First-principles data

1. AuGa2 in Fm-3m, +2.4% uniaxial strain along [001], other dimensions held: DFT (PBEsol) density of states within about 0.2 eV of the Fermi level 0.314 states/eV per atom, mean Fermi velocity 11.18 10⁵ m/s, Drude plasma energy (mean over directions) 7.590 eV, Drude plasma energy (in the basal plane) 7.525 eV, Drude plasma energy (along c) 7.718 eV, resistivity times mean free path, ρλ (mean over directions) 10.20 10⁻¹⁶ Ω m²
2. LaN2 in Fm-3m: PET-MAD-S 1.6 (machine-learned potential) volume 15.9 Å³ per atom
3. B2 RhY in Pm-3m: DFT (PBEsol) bulk modulus 122 GPa
4. TaGe in P6_3/mmc: optB88-vdW density of states within about 0.2 eV of the Fermi level 0.904 states/eV per atom, mean Fermi velocity 3.732 10⁵ m/s